Simulation summary

formula, space group, case, method, remark, result
Sn6GeSi9, "Cm, #8", "neutral v_Sn center (site 1 of 6), 48-atom host supercell", HSE06 hybrid DFT, -, calculated E_gap (HOMO-LUMO) 0.000 eV
TlO4Br (001), "Pnma, #62", slab thickness = 7.6 Å, DFT (PBEsol), -, calculated minimum direct energy gap 3.158 eV
InGa5Al2N8, "P-4m2, #115", "S_N center (next to 1 Al and 3 Ga), 1 out of 16", MACE-MPA-0 (machine-learned potential), -, ΔE_sub 0.95 eV
GaB2As2Sb, Imm2, "(100) surface, 7.1 Å film", r2SCAN meta-GGA, -, electron affinity 4.38 eV
Sn3PtS5Te3, "Cm, #8", "In_Sn center (site 1 of 3), 1 out of 6", optB88-vdW, doubtful: it includes the strain energy of another functional's geometry, ΔE_sub -0.16 eV
HfPd2Te6, "P-3m1, #164", "Pt_Pd center, 1 out of 8", r2SCAN+D3(BJ), -, "near-Fermi-level density of states (DOS, window half-width ≈ 0.4 eV) 0.449 states/eV per atom"
Hf2Zr2NbS10, "P3m1, #156", "I_S center (site 4 of 10), 1 out of 30", rVV10, -, "near-Fermi-level density of states (DOS, window half-width ≈ 0.4 eV) 0.313 states/eV per atom"
CaCdPH, "P63mc, #186", "neutral v_Cd center, 32-atom simulation cell, with respect to the elemental phases", DFT-LDA, doubtful: it includes the strain energy of another functional's geometry, energy of formation 3.20 eV
Ag7Sn, "Fm-3m, #225", "Pb_Sn center, 1 out of 4", rev-vdW-DF2, doubtful: it includes the strain energy of another functional's geometry, ΔE_sub 0.47 eV
MgCd3Se3Te, "P3m1, #156", "As_Se center (site 3 of 3), 1 out of 12", GAM, -, ΔE_sub 1.88 eV
Zr2AuZn, "I4/mmm, #139", "Mg_Zn center, 1 out of 8", DFT (PBEsol), -, ΔE_sub 0.57 eV
CsSbCl6, "R-3, #148", "neutral v_Cs center, 32-atom simulation cell, with respect to the elemental phases", PET-OMat-S (machine-learned potential), -, energy of formation 5.07 eV
ZrTa2C3, "I4/mmm, #139", "neutral v_C center (next to 2 Ta and 4 Zr), 30-atom host supercell", DFT (PBEsol), -, "near-Fermi-level density of states (DOS, window half-width ≈ 0.4 eV) 0.300 states/eV per atom"
Hf3S3Se2Te, -, "neutral S vacancy in a sheet, 36-atom cell", DFT (PBEsol), doubtful, electron work function 4.66 eV
W3MoN4 (110), "Pmn21, #31", slab thickness = 8.1 Å, r2SCAN+rVV10, -, "near-Fermi-level density of states (DOS, window half-width ≈ 0.2 eV) 0.643 states/eV per atom"
orthorhombic SiS2, -, "I_S center, 1 out of 24", r2SCAN+D3(BJ), -, total magnetization of the cell 1 Bohr magnetons; largest on-site spin moment 0.149 Bohr magnetons
CaBi2O4 (010), "Fdd2, #43", slab thickness = 8.9 Å, HISS+SOC, -, calculated minimum direct energy gap 3.442 eV
PtO2, "Pa-3, #205", -, HSE06 hybrid DFT, -, calculated minimum direct energy gap 1.541 eV
La4PtZn3, "P4/mmm, #123", -, SG4, -, "near-Fermi-level density of states (DOS, window half-width ≈ 0.4 eV) 0.894 states/eV per atom"
Na2Li2NpO5 (010), "Cm, #8", slab thickness = 4.5 Å, PBEsol+U, -, largest on-site spin moment 0.984 Bohr magnetons
Co2Ni2GeSi3, Pm, "Pt substituting for Co (10-fold site), 1 in 8", HSE12s, -, "near-Fermi-level density of states (DOS, window half-width ≈ 0.4 eV) 0.172 states/eV per atom"
LiZrPdAl, "F-43m, #216", "Hf_Zr center, 1 out of 8", DFT (PBEsol), -, calculated max. energy gap near EF 0.866 eV; calculated E_gap (HOMO-LUMO) 0.866 eV
Y8Ge3PS4, "R-3m, #166", "neutral S_Ge center, 32-atom simulation cell, with respect to the elemental phases", HSE06 hybrid DFT, doubtful: it includes the strain energy of another functional's geometry, energy of formation -2.49 eV
SnHgS2, "P3m1, #156", "Br_S center (site 1 of 2), 1 out of 18", optB86b-vdW, doubtful: it includes the strain energy of another functional's geometry, ΔE_sub -0.04 eV
Ti3Ni2 (110), "P4/mmm, #123", slab thickness = 4.2 Å, AM05, -, electron work function 3.38 eV
SnPtO4, -, "neutral O vacancy (next to 2 Pt and 1 Sn) in a sheet, 36-atom cell", HSEsol, -, calculated max. energy gap near EF 2.281 eV; calculated E_gap (HOMO-LUMO) 2.281 eV
RuIr2Co, P4/mmm, "(110) surface, 7.5 Å film", optPBE-vdW, -, electron work function 5.39 eV
RhIn2 (110), "Fm-3m, #225", slab thickness = 11.1 Å, optB88-vdW, -, "near-Fermi-level density of states (DOS, window half-width ≈ 0.2 eV) 0.531 states/eV per atom"
Y5TeSe5, "C2/m, #12", -, r2SCAN+SOC, -, "near-Fermi-level density of states (DOS, window half-width ≈ 0.4 eV) 0.342 states/eV per atom"
HfIrCoAl (110), "F-43m, #216", slab thickness = 8.7 Å, vdW-DF-cx, -, electron work function 4.05 eV
YCrPt6, "P4/mmm, #123", "neutral Y_Pt center (next to 8 Pt and 4 Y), 32-atom host supercell", DFT (PBEsol), -, "near-Fermi-level density of states (DOS, window half-width ≈ 0.4 eV) 0.846 states/eV per atom; spin polarization ratio near the Fermi energy 49.76 %; total magnetization of the cell 9.961 Bohr magnetons; largest on-site spin moment 2.679 Bohr magnetons"
Y2BiO2, "I4/mmm, #139", "N_O center, 1 out of 10", r2SCAN+D3(BJ)-ATM, doubtful, "near-Fermi-level density of states (DOS, window half-width ≈ 0.4 eV) 0.135 states/eV per atom"